W5Si3 [I4/mcm], (110) surface, ending in half a plane of Si over 2 W
functional: r²SCAN
WF: 4.80 eV

GdNi3 [R-3m, rhombohedral], (10-11) facet, Ni termination above Gd
functional: r²SCAN
WF: 3.35 eV